{"formula": "Cs4PdNiSb4(010) surface", "sg": "C2/m, No. 12", "case": "7.6 Å slab", "xc": "PBE", "remark": "doubtful: the cells may differ in a second way, such as a distortion that only some of them made, so their differences needn't come from the stated change", "ionization potential (IP) [eV]": 2.26}